double perovskite Sr$_2$YSbO$_6$; HISS; theoretical widest gap near the Fermi level: 7.076 eV; theoretical gap between filled and empty levels: 7.076 eV
MgZrRhAl (space group F-43m), neutral Rh-on-Mg antisite, 32-atom cell; r2SCAN; mean outward shift of the defect site's first shell of neighbours: -0.060 Å; largest shift of a host atom: 0.065 Å
Cs$_2$ZnSnTe$_4$ (space group I$\bar{4}$2m, tetragonal), (1 0 0) facet, 18.0 Å film; r2SCAN; surface energy: 0.19 J/m2
LaRhNiSi$_2$ (space group P4/nmm, tetragonal), (1 0 0) facet, 6.1 Å film; vdW-DF-cx (remark: doubtful: it includes the strain energy of another functional's geometry); surface energy: 1.93 J/m2
Ba2TeSe (space group P4/mmm); LDA (remark: doubtful: it includes the strain energy of another functional's geometry); energy of mixing from BaTe and BaSe in the Pm-3m structure: 22.49 meV/atom
YIrZn (space group P31m, trigonal), Y$_\text{i}^{0}$, 27-atom cell, from the pure elements; r2SCAN+SOC (remark: doubtful: a label or description may not fit the structure that was computed); defect formation energy: 2.20 eV
CaTlTeI (space group R3m, rhombohedral), two-dimensional crystal, 1 layer; SCAN+rVV10 (remark: doubtful); electron affinity: 3.59 eV
WCo$_2$Ga (space group P4/mmm, tetragonal), Ga$_\text{W}^{0}$, 32-atom cell, from the pure elements; PBEsol; defect formation energy: 0.19 eV
Sr$_2$CaZn$_3$Sn$_4$ (space group P$\bar{4}$m2, tetragonal), V$_\text{Sn}^{0}$ (site 1 of 3), 30-atom cell, from the pure elements; r2SCAN; defect formation energy: 0.69 eV
Cd3Hg3S5Se (space group P1), neutral Cd vacancy (site 3 of 3), 36-atom cell, from the pure elements; PET-MAD-S 1.6+D3(BJ) (machine-learned potential); defect formation energy: 3.56 eV
W$_2$NiB$_2$ (space group Immm, orthorhombic); HSE06; density of states within about 0.4 eV of the Fermi level: 0.224 states/eV per atom
Hf$_2$N$_2$O (space group P2$_1$/m, monoclinic), As$_\text{N}$ (4-fold site), 1 in 16; HSE06; substitution energy: 3.17 eV
Cs$_2$TaF$_2$Br$_4$ (space group C2/m, monoclinic), V$_\text{F}^{0}$, 36-atom cell, from the pure elements; PET-MAD-S 1.6 (machine-learned potential); defect formation energy: 6.06 eV
LaYCoIn (space group Cmc2$_1$, orthorhombic); vdW-DF2 (remark: doubtful: it includes the strain energy of another functional's geometry); energy of formation: -0.27 eV/atom
ZrWO$_4$ (space group I4$_1$/amd, tetragonal), Ne$_\text{i}^{0}$, 24-atom cell, from the pure elements; PET-OMAD-S (machine-learned potential); defect formation energy: 4.06 eV
La2GaN3 (space group C2/c), (001) surface, 11.9 Å film; MS-B86bl; ionization energy: 3.72 eV
Ca2Ga3Al (space group Cm); r2SCAN; volume: 21.3 Å³/atom
Ti2Ga5 (space group P4/mbm), (100) surface, 9.0 Å film; r2SCAN; density of states within about 0.2 eV of the Fermi level: 0.744 states/eV per atom
TiRhCuSn (space group F$\bar{4}$3m, cubic); r2SCAN+SOC (remark: doubtful: the gap is so narrow that the bands may be crossed or inverted); theoretical smallest direct gap: 1.063 eV
GeSb$_4$Se$_4$ (space group P$\bar{3}$m1, trigonal), In$_\text{Ge}$, 1 in 4; HSE06 (remark: doubtful: it includes the strain energy of another functional's geometry); substitution energy: -0.46 eV
A15-type V$_3$Ge, As$_\text{V}$, 1 in 24; r2SCAN; lattice constant a: 4.747 Å; mean distance from the doped site to its 14 nearest neighbours: 2.812 Å; change in volume per atom: 0.673 %
CdSnGePAs (space group P1), S substituting for As, 1 in 7; PBEsol; density of states within about 0.4 eV of the Fermi level: 0.153 states/eV per atom
Mg$_{12}$AuIn$_3$ (space group P4/mmm, tetragonal), Cd$_\text{In}$ (site 1 of 2), 1 in 6; PBEsol (remark: doubtful); density of states within about 0.4 eV of the Fermi level: 0.431 states/eV per atom
Mg$_2$NiO$_3$ (space group P$\bar{3}$m1, trigonal), (11$\bar{2}$0) facet, 6.0 Å film; HSE06; theoretical band gap: 2.70 eV
InNbO4 (space group P2/c), Lu substituting for Nb, 25% Lu; HSE06; lattice constant a: 4.819 Å; lattice constant b: 5.892 Å; lattice constant c: 5.290 Å; mean distance from the doped site to its 6 nearest neighbours: 2.179 Å; change in volume per atom: 4.203 %
Zr$_3$Ti$_2$Zn, (110) slab, about 9 Å thick, with V for the outermost Ti; HSE06; theoretical band gap: 0.00 eV
Li$_4$IrO$_5$ (space group I4/m, tetragonal); r2SCAN+D3(BJ)-ATM; density of states within about 0.4 eV of the Fermi level: 0.474 states/eV per atom
SrPt$_2$CuGa (space group I$\bar{4}$m2, tetragonal), Cd$_\text{Cu}$, 1 in 5; BEEF-vdW (remark: doubtful: it includes the strain energy of another functional's geometry); substitution energy: -0.06 eV
titanium orthosilicate (TiSiO$_4$) (space group P$\bar{4}$2$_1$m, tetragonal), (1 0 0) facet, 4.4 Å film; TM; ionization energy: 8.01 eV
SnSiS2Se2 (space group P1); HSE06+D3; lattice constant a: 3.541 Å; lattice constant b: 6.185 Å; lattice constant c: 7.097 Å; density: 4.531 g/cm³; mean distance to the nearest neighbour: 2.417 Å; mean distance from Si to its 6 nearest neighbours: 2.416 Å
Al$_3$GaS$_6$ (space group Cm, monoclinic); HSE06 (remark: doubtful: it includes the strain energy of another functional's geometry); energy of mixing from Ga2S3 and Al2S3 in the I41md structure: 1.187 meV/atom
Al$_2$AsSb (space group Amm2, orthorhombic); PBEsol; lowest optical phonon at the zone centre (negative if imaginary): 14.95 cm⁻¹